DFT results

crystal  case  method  mean outward in-plane relaxation of the nearest atoms around the opening, away from the guest [angstrom]
one He atom on free-standing pristine monolayer 1H-MoS2  at the transition state for passing through  r2SCAN+rVV10  0.12